Calculations on Al(SH)⁻ formation through loss of neutral SH in DEA to gaseous Al(SH)2 with B2GP-PLYP-D3(BJ)//ωB97X-D3(BJ) (remark: not checked against measurements) yield a minimum energy thermochemically required for the reaction at 0 K of 2.03 eV.
With r²SCAN-D4//ωB97X-D3(BJ), we obtain for the gas-phase dissociative ionization e⁻ + SiMe3(acac) → SiMe3 + acac⁺ (rearranged) + 2 e⁻ (acac: acetylacetonato) (remark: not checked against measurements) a minimum energy thermochemically required for the reaction at 0 K of 12.37 eV.
With ωB97M-V//ωB97X-D3(BJ), we obtain for the gas-phase dissociative ionization e⁻ + tBuNHNH2 → (CH3)3CNNH2⁺ + H + 2 e⁻ (parent molecule: tert-butylhydrazine) a minimum energy thermochemically required for the reaction at 0 K of 9.91 eV.
With r²SCAN-D4//ωB97X-D3(BJ), we obtain for the gas-phase dissociative electron attachment e⁻ + In(hmds) → In + hmds⁻ (hmds: bis(trimethylsilyl)amido) (remark: not checked against measurements) a minimum energy thermochemically required for the reaction at 0 K of 0.91 eV.
With r²SCAN-D4//ωB97X-D3(BJ), we obtain for I atom elimination from InBrI upon gas-phase electron capture to leave the InBr⁻ anion (remark: not checked against measurements) a minimum energy thermochemically required for the reaction at 0 K of 0.44 eV.
Calculations on the gas-phase electron-impact dissociative ionization e + TiF3(NH2) → TiF3⁺ + NH2 + 2e with B2GP-PLYP-D3(BJ)//ωB97X-D3(BJ) (remark: not checked against measurements) yield a minimum energy thermochemically required for the reaction at 0 K of 12.91 eV.
With ωB97M-V//ωB97X-D3(BJ), we obtain for the gas-phase ion-pair formation e⁻ + Si(allyl)Cl3 → SiCl3⁻ + allyl⁺ + e⁻ (remark: not checked against measurements) a minimum energy thermochemically required for the reaction at 0 K of 8.35 eV.
With ωB97M-V//ωB97X-D3(BJ), we obtain for the gas-phase dissociative ionization e⁻ + Si(NCO) → Si + NCO⁺ + 2 e⁻ (remark: not checked against measurements) a minimum energy thermochemically required for the reaction at 0 K of 16.38 eV.
Calculations on the gas-phase dissociative ionization e⁻ + GeMe3(NHMe) → GeMe2(NHMe) + CH3⁺ + 2 e⁻ with B2GP-PLYP-D3(BJ)//ωB97X-D3(BJ) (remark: not checked against measurements) yield a minimum energy thermochemically required for the reaction at 0 K of 13.03 eV.
Calculations on the gas-phase dissociative ionization e⁻ + Sr(C5Me5)2 → Sr(C5Me5) + C5Me5⁺ + 2 e⁻ with r²SCAN-D4//ωB97X-D3(BJ) (remark: not checked against measurements) yield a minimum energy thermochemically required for the reaction at 0 K of 9.74 eV.
With ωB97M-V//ωB97X-D3(BJ), we obtain for the gas-phase dissociative electron attachment e⁻ + MoCp2F → MoCpF + Cp⁻ (remark: not checked against measurements) a minimum energy thermochemically required for the reaction at 0 K of 1.63 eV.
Calculations on the gas-phase dissociative ionization e⁻ + ZrCl2(NMe2)2 → ZrCl(NMe2)2 + Cl⁺ + 2 e⁻ with PBE0-D3(BJ)//ωB97X-D3(BJ) (remark: not checked against measurements) yield a minimum energy thermochemically required for the reaction at 0 K of 18.12 eV.
Calculations on the O⁻ + MnOCl⁺ (rearranged) ion-pair channel of gas-phase MnO2Cl under electron impact with CCSD(T)//ωB97X-D3(BJ) (remark: not checked against measurements; some of this molecule's thresholds have a large triples correction; a ground state's spin is unsure; spin-contaminated) yield a minimum energy thermochemically required for the reaction at 0 K of 12.73 eV.
Calculations on the gas-phase ion-pair formation e⁻ + Hthd → (CH3)3CC(O)CHC(OH)C(CH2)(CH3)2⁺ (rearranged) + H⁻ + e⁻ (parent molecule: 2,2,6,6-tetramethyl-3,5-heptanedione (enol)) with PBE0-D3(BJ)//ωB97X-D3(BJ) (remark: not checked against measurements) yield a minimum energy thermochemically required for the reaction at 0 K of 8.77 eV.
Calculations on dissociative ionization of gaseous LaCl2 into LaCl + Cl⁺ + 2 e⁻ by electron impact with B2GP-PLYP-D3(BJ)//ωB97X-D3(BJ) (remark: not checked against measurements; a ground state's spin is unsure) yield a minimum energy thermochemically required for the reaction at 0 K of 18.13 eV.
With r²SCAN-D4//ωB97X-D3(BJ), we obtain for the gas-phase dissociative electron attachment e⁻ + RhCp(CO)(OH2) → Rh(CO)(OH2)⁻ + Cp (remark: not checked against measurements) a minimum energy thermochemically required for the reaction at 0 K of 1.56 eV.